Computed values

According to DFT (PBEsol), AgNiAl (space group R3m) has a density of states within about 0.2 eV of the Fermi level of 0.478 states/eV per atom and a mean Fermi velocity of 5.232 10⁵ m/s.
According to DFT (PBE), HfSi3C2Ge2 (space group P3m1) (at 12 GPa) has a density of states within about 0.2 eV of the Fermi level of 0.414 states/eV per atom.